DFT results

When substitutional B on the Al site in 2H-aluminum nitride (ground-state configuration in each charge state) is calculated with DD-r2SCAN (remark: not checked against measurements), the lowest eigenvalue of the elastic dipole tensor in charge state 0 (positive for lattice expansion) is -14.3 eV, the second-largest principal component of the elastic dipole tensor for charge state 0 (positive if the defect expands the lattice) is -14.3 eV and the elastic dipole tensor, max. principal value (q = 0, > 0 for expansion) is -12.8 eV.
When a N interstitial in β-silicon carbide (ground-state configuration in each charge state) is calculated with DD-r2SCAN (remark: not checked against measurements), the P_min (q = +2, EF at VBM), lowest principal value of the elastic dipole tensor Pij (P > 0 for expansion) is 10.1 eV, the middle principal elastic dipole moment at charge +2, Fermi level at VBM (sign convention: positive expands the crystal) is 12.1 eV and the largest principal value of the elastic dipole tensor in charge state +2 with the Fermi level at the VBM (positive for lattice expansion) is 22.2 eV.
We ran HSE on a H interstitial neighboring substitutional Al on the Hf site in monoclinic hafnium oxide (ground-state configuration in each charge state) (remark: not checked against measurements) and found that its P_min (q = -2, EF at VBM), lowest principal value of the elastic dipole tensor Pij (P > 0 for expansion) is -12.8 eV, its middle principal elastic dipole moment at charge -2, Fermi level at VBM (sign convention: positive expands the crystal) is -1.2 eV and its largest principal value of the elastic dipole tensor in charge state -2 with the Fermi level at the VBM (positive for lattice expansion) is 3.1 eV.
We ran GGA-PBEsol on a B interstitial in silicon-I (in the most stable geometry along its diffusion pathway) (remark: a rival form or path lies close; the same calculation in r2SCAN missed its lab check) and found that its P_min (q = +1, EF at VBM), lowest principal value of the elastic dipole tensor Pij (P > 0 for expansion) is -4.4 eV, its middle principal elastic dipole moment at charge +1, Fermi level at VBM (sign convention: positive expands the crystal) is -1.7 eV and its largest principal value of the elastic dipole tensor in charge state +1 with the Fermi level at the VBM (positive for lattice expansion) is -1.7 eV.